First-principles data

Task: estimate the GGA-PBEsol result for orthorhombic Ru<sub>3</sub>Cu (No. 25) (remark: without LO-TO splitting).
Answer: highest-frequency Γ mode without LO–TO splitting 257 1/cm

Task: estimate the PET-OMat-S (machine-learned potential) result for PbMgSeTe (P4mm) (remark: without LO-TO splitting).
Answer: highest-frequency Γ mode without LO–TO splitting 234 1/cm

Q: What does PET-OMat-S (machine-learned potential) give for K2WCl4I2 (I4/mmm) (remark: without LO-TO splitting)?
A: The highest-frequency Γ mode without LO–TO splitting is 320 1/cm.

Q: What does LDA give for rhombohedral ordered Al<sub>0.5</sub>In<sub>0.5</sub>S (No. 160) (remark: without LO-TO splitting)?
A: The highest-frequency Γ mode without LO–TO splitting is 404 1/cm.

Task: estimate the MACE-MPA-0 (machine-learned potential) result for Ag3AsO3 (R3c) (remark: without LO-TO splitting).
Answer: highest-frequency Γ mode without LO–TO splitting 622 1/cm

Q: What does GGA-PBEsol give for KHgSe (C2/m) (on the lattice of KHgS) (remark: without LO-TO splitting)?
A: The highest-frequency Γ mode without LO–TO splitting is 177 1/cm.

Q: What does PET-OMAD-S (machine-learned potential) give for trigonal Ga<sub>5</sub>AlP<sub>4</sub>Sb<sub>2</sub> (No. 156) (remark: without LO-TO splitting)?
A: The highest-frequency Γ mode without LO–TO splitting is 402 1/cm.

Q: What does HSE06+D3(BJ) give for monoclinic C<sub>3</sub>H<sub>3</sub>IN<sub>2</sub>O<sub>3</sub> (No. 11) (remark: without LO-TO splitting)?
A: The highest-frequency Γ mode without LO–TO splitting is 3214 1/cm.